Calculated properties

At the r2SCAN+U level, sillenite-type Bi12CrO20 shows an energy above the ground-state hull of 1 meV/atom, a volumetric mass density of 9.02 g/cc and a DFT+SOC formation energy of -1.292 eV per atom.
According to r2SCAN+rVV10, monoclinic CeBr2Cl6 (C2/c) has an energy above the ground-state hull of 65 meV/atom, an atomisation energy per atom of 2.96 eV per atom and a volumetric mass density of 3.00 g/cc.